MS0 gives AlMoOF2 [P4/mmm] (on the lattice of MoInOF2) a density of states within about 0.2 eV of the Fermi energy of 0.379 states/eV per atom and an electron spin polarization in an energy window around EF of -32.63 %.
mTASK predicts that gallium dichloride (GaCl2) [Cm] (remark: doubtful) has a conduction-band effective mass of 4.15 mₑ.
SG4 predicts that Cu2Pt2Zr3Hf5 [Cm] (at 4.5 GPa) has a density of states within about 0.4 eV of the Fermi energy of 0.663 states/eV per atom.
SCAN0 predicts that Cu2Sb2O2SSe [P4mm] has a theoretical band-gap energy of 1.66 eV.